DFT results

OH-terminated α-Al2O3(0001) with a bridging-OH coverage of 15.3 per nm², reaction O-H* + O-SiCl3* → (O)2SiCl2* + HCl (later ligand exchange; following O-H* + SiCl4 → O-SiCl3* + HCl; the grafted Si is bonded to one O of the surface), 1.37 nm² cell by transition-state theory on ωB97M-V//r2SCAN+rVV10 (remark: r2SCAN+rVV10 missed its lab check on barriers; the products lie above the transition state) → log10 of k in 1/s for the activated step at a temperature of 100 °C 3.3, log10 of k in 1/s for the activated step at a temperature of 200 °C 5.1, log10 of k in 1/s for the activated step at a temperature of 300 °C 6.3, log10 of k in 1/s for the activated step at a temperature of 400 °C 7.1